Simulation summary

r²SCAN-D4//ωB97X-D3(BJ) gives the gas-phase dissociative ionization e⁻ + BF2(NH2) → BF2 + NH2⁺ + 2 e⁻ (remark: not checked against measurements) a thermochemical onset at 0 K of 16.61 eV.

PBE0-D3(BJ)//ωB97X-D3(BJ) predicts that the gas-phase dissociative ionization e⁻ + AlMeBr → AlMe⁺ + Br + 2 e⁻ (remark: not checked against measurements) has a thermochemical onset at 0 K of 10.74 eV.

r²SCAN-D4//ωB97X-D3(BJ) predicts that the gas-phase dissociative ionization e⁻ + InMeEt → InEt⁺ + CH3 + 2 e⁻ (remark: not checked against measurements) has a thermochemical onset at 0 K of 7.92 eV.

PBE0-D3(BJ)//ωB97X-D3(BJ) gives the gas-phase DEA pathway of YCl₃(AsH₃) with YCl₃⁻ as the ionic fragment and AsH₃ as the neutral fragment (remark: not checked against measurements) a thermochemical onset at 0 K of -0.79 eV.

B2GP-PLYP-D3(BJ)//ωB97X-D3(BJ) predicts that the I⁻ + SiHI⁺ ion-pair channel of gas-phase SiHI₂ under electron impact (remark: not checked against measurements) has a thermochemical onset at 0 K of 7.70 eV.

CCSD(T)//ωB97X-D3(BJ) gives the fragmentation of gaseous SiH₃(NSi₂H₆) into SiH₃ and NSi₂H₆⁻ upon electron capture (remark: not checked against measurements) a thermochemical onset at 0 K of 1.66 eV.

ωB97M-V//ωB97X-D3(BJ) gives the fragmentation of gaseous RhH(PF₃)₃ into RhH(PF₃)₂ and PF₃⁻ upon electron capture (remark: not checked against measurements) a thermochemical onset at 0 K of 2.02 eV.

B2GP-PLYP-D3(BJ)//ωB97X-D3(BJ) gives the gas-phase dissociative electron attachment e⁻ + AlMe2Cl → AlMe2 + Cl⁻ (remark: not checked against measurements) a thermochemical onset at 0 K of 1.72 eV.

B2GP-PLYP-D3(BJ)//ωB97X-D3(BJ) gives the electron-impact fragmentation of AlBr₃(CO) gas into the anion AlBr₃⁻ and the cation CO⁺ (remark: not checked against measurements) a thermochemical onset at 0 K of 13.01 eV.

B2GP-PLYP-D3(BJ)//ωB97X-D3(BJ) predicts that the gas-phase ion-pair formation e⁻ + In(C5Me5)Me → In(C5Me5)⁺ + CH3⁻ + e⁻ (remark: not checked against measurements) has a thermochemical onset at 0 K of 7.12 eV.

PBE0-D3(BJ)//ωB97X-D3(BJ) gives the fragmentation of gaseous WCl₂(NH₂) into WCl₂ and NH₂⁻ upon electron capture (remark: not checked against measurements; a ground state's spin is unsure) a thermochemical onset at 0 K of 3.69 eV.

PBE0-D3(BJ)//ωB97X-D3(BJ) gives the F⁻ + AsF₂⁺ ion-pair channel of gas-phase AsF₃ under electron impact (remark: not checked against measurements) a thermochemical onset at 0 K of 10.76 eV.

CCSD(T)//ωB97X-D3(BJ) predicts that the gas-phase dissociative electron attachment e⁻ + Si(O)MeCl → SiOCl⁻ + CH3 (remark: not checked against measurements) has a thermochemical onset at 0 K of 0.48 eV.

PBE0-D3(BJ)//ωB97X-D3(BJ) gives the gas-phase dissociative ionization e⁻ + SO2Cl → SOCl + O⁺ + 2 e⁻ (remark: not checked against measurements) a thermochemical onset at 0 K of 17.46 eV.

PBE0-D3(BJ)//ωB97X-D3(BJ) gives the gas-phase dissociative ionization e⁻ + Zn(OtBu)2 → Zn(OtBu)⁺ + OtBu + 2 e⁻ (remark: not checked against measurements) a thermochemical onset at 0 K of 11.50 eV.

B2GP-PLYP-D3(BJ)//ωB97X-D3(BJ) gives dissociative electron ionisation of isolated CF₃CH₂CF₃ to CF₃CHCF₃⁺ + H + 2e⁻ (cation rearranged) (parent molecule: 1,1,1,3,3,3-hexafluoropropane) (remark: this method's mean absolute error is over its lab check's limit) a thermochemical onset at 0 K of 13.78 eV.

CCSD(T)//ωB97X-D3(BJ) gives the reaction Si₂H₅(g) + e⁻ → SiH₂⁺(g) + SiH₃(g) + 2e⁻ (remark: not checked against measurements) a thermochemical onset at 0 K of 11.49 eV.

B2GP-PLYP-D3(BJ)//ωB97X-D3(BJ) gives the gas-phase dissociative electron attachment e⁻ + ZrCpH3 → ZrH3⁻ + Cp (remark: not checked against measurements; a ground state's spin is unsure) a thermochemical onset at 0 K of 4.23 eV.

PBE0-D3(BJ)//ωB97X-D3(BJ) gives the electron-induced cleavage of a free Ge(SiH₃)₂ molecule into neutral Ge(SiH₃), the SiH₃⁺ fragment ion and 2 outgoing electrons (remark: not checked against measurements) a thermochemical onset at 0 K of 10.69 eV.

r²SCAN-D4//ωB97X-D3(BJ) gives the gas-phase dissociative ionization e⁻ + PCl → P⁺ + Cl + 2 e⁻ (remark: not checked against measurements) a thermochemical onset at 0 K of 14.12 eV.

r²SCAN-D4//ωB97X-D3(BJ) gives the gas-phase dissociative ionization e⁻ + SiPhF3 → SiF3 + Ph⁺ + 2 e⁻ (remark: not checked against measurements) a thermochemical onset at 0 K of 12.60 eV.

B2GP-PLYP-D3(BJ)//ωB97X-D3(BJ) gives the F⁻ + Fe(CO)₃⁺ ion-pair channel of gas-phase FeF(CO)₃ under electron impact (remark: not checked against measurements; a ground state's spin is unsure; spin-contaminated) a thermochemical onset at 0 K of 7.86 eV.

CCSD(T)//ωB97X-D3(BJ) predicts that the gas-phase electron–WH₂Cl₄ collision process yielding the WHCl₄⁺ fragment ion, a neutral H atom and 2 free electrons (remark: not checked against measurements) has a thermochemical onset at 0 K of 10.17 eV.

ωB97M-V//ωB97X-D3(BJ) predicts that the Cl⁻ + Se(SH)⁺ ion-pair channel of gas-phase SeCl(SH) under electron impact (remark: not checked against measurements; a ground state's spin is unsure) has a thermochemical onset at 0 K of 7.89 eV.